Simulation summary

* amorphous InGaZnO4 surface bearing 6.9 OH groups per nm², reaction O-AlMeCl* + H2O → O-AlCl(OH)* + CH4 (co-reactant's ligand exchange; following O-H* + AlMe2Cl → O-AlMeCl* + CH4; the grafted Al is bonded to one O and one OH of the surface), 1.16 nm² cell: transition-state theory on r2SCAN+rVV10 (remark: this method missed its lab check on barriers; a higher saddle may lie on the way; one patch of a glass that a learned potential made; other bonds change too; the barrier may be largely the molecule's release from another site) log k (base 10, s⁻¹) referenced to the adsorbed state, T = 400 °C 3.6
* reaction cyclo[CH(SiH3)CHCHCHCH]* → (Cp)* + SiH3* on Si-terminated Mo3Si(110): rev-vdW-DF2 (remark: this method missed its lab check) forward activation barrier from the adsorbed reactant 0.36 eV, E_TS − E(gas-phase reactant) -1.66 eV
* perovskite CaTiO3 with 2 Y for Ca and 1 Ca vacancy in 8 formula units, lowest arrangement found, stress-free, space group Pm, pseudocubic axes a ≤ b ≤ c: LDA (remark: not checked against measurements; the perovskite cell's tilts and polarity may come from its cation order) average M–X–M angle between connected octahedra 151.7 deg, maximum absolute deviation of the lattice angles α, β, γ from 90° 1.5 deg
* Heusler Ni2HfAl [Fm-3m], r2SCAN structure: r2SCAN + spin-orbit coupling + Boltzmann transport with a constant mean free path (remark: not checked against measurements) three-axis average of the transverse orbital MR at a field-mean free path product of 100 T nm 0.98 %, three-axis average of the transverse orbital MR at a field-mean free path product of 1000 T nm 37 %, orbital LMR at B × MFP = 100 T nm (mean of three axes) 0.45 %, orbital LMR at B × MFP = 1000 T nm (mean of three axes) 9.3 %
* La/Sc co-doped SrTiO3 perovskite (1 La replacing Sr and 1 Sc replacing Ti per 8 f.u.), one quasi-random cell, stress-free, space group R3, pseudocubic axes a ≤ b ≤ c: r2SCAN+rVV10 (remark: not checked against measurements; omits the quantum motion that keeps real SrTiO3 non-polar; includes local shifts around the defects) average polar displacement of Ti along a 0.051 angstrom, average polar shift of Ti in the b direction 0.051 angstrom, c component of the average Ti polar displacement 0.051 angstrom
* vapor-phase conversion of WOCl4 and SiH2I2 into WOCl3I and SiH2ClI by exchange of ligands: r2SCAN-D4//ωB97X-D3(BJ) (remark: not checked against measurements) activation enthalpy at 298 K relative to the separated reactants on the singlet surface 80.3 kJ mol⁻¹
* the transition state of the gas-phase protolysis Ir(MeCp)(cod) + HCl → Ir(cod)Cl + MeCpH, singlet path; MeCpH: 1-methylcyclopentadiene, cod: 1,5-cyclooctadiene: ωB97X-D3(BJ) imaginary-mode wavenumber (magnitude) 278 1/cm, Hirshfeld charge of the first reactant fragment 0.52 e
* a-SiO2 with an OH site density of 4.1 sites/nm², reaction O-H* + Hf(NEtMe)4 → O-Hf(NEtMe)3* + HNEtMe (Hf(NEtMe)4 = tetrakis(ethylmethylamido)hafnium) at a full inhibitor layer of (dimethylamino)trimethylsilane (bound by SiMe3(NMe2) + H* → SiC3H9* + C2H7N; 2.8 per nm²), less one molecule per cell,, 1.45 nm² cell: rev-vdW-DF2//r2SCAN+rVV10 (remark: not checked against measurements; from a constrained structure, not a true saddle; one patch of a glass that a learned potential made; the slab has a lower form) apparent activation energy relative to the separated reactants -0.30 eV, reaction barrier from the adsorbed state 0.45 eV
* BaAl2Si2 [Pnma], r2SCAN structure, axes b < a < c: PBEsol + Boltzmann transport with a constant mean free path (remark: the same calculation in r2SCAN missed its lab check; the mean Hall coefficient's sign depends on the scattering that is assumed; so anisotropic that a polycrystal's value can lie far from the mean) ordinary low-field Hall coefficient R_H for B ∥ a at 295 K (negative for electrons) 11.6 ×10⁻¹⁰ m³/C, ordinary Hall effect (OHE) coefficient in a weak b-axis magnetic field at 295 K (negative for electrons) 35.3 ×10⁻¹⁰ m³/C, normal Hall coefficient at 295 K in a weak magnetic field parallel to c (negative for n-type conduction) -7.74 ×10⁻¹⁰ m³/C, ordinary Hall coefficient R_0 in the weak-field limit at 295 K, averaged over directions (negative for electron-like carriers) 13.1 ×10⁻¹⁰ m³/C
* clean Cu(111), surface Cu atom (bonded to 9 Cu, and to Cl and Si of the adsorbate; 0.1 Å above the adsorbate-free surface's top heavy atom) beside reacted SiMe2Cl2 (split into C2H6ClSi (on Cu) and Cl (on Cu)), coverage 1.14 per nm²: PBEsol ΔSCF on r2SCAN+rVV10 geometries (remark: its lab check passed, but had no case like this; other products may be lower) Cu 2p3/2 XPS peak position on a Fermi-referenced binding-energy scale calibrated with one measured line 932.67 eV, XPS chemical shift of Cu 2p3/2 from the substrate component -0.14 eV
* ZrOs2 [P63/mmc], r2SCAN structure: PBEsol ρ₀λ product along a (constant mean free path approximation) 20.1 ×10⁻¹⁶ Ω m², ρλ along the c axis at constant λ 11.4 ×10⁻¹⁶ Ω m², ρ×λ figure of merit (constant mean free path, from the isotropic average of the conductivity tensor) 16.0 ×10⁻¹⁶ Ω m²
* Mo(110) with adsorbed CH3NHCH2: RPBE//rev-vdW-DF2 (remark: the same calculation in rev-vdW-DF2 missed its lab check) ΔE_f (vs. CH4(g), NH3(g), H2(g)) 1.90 eV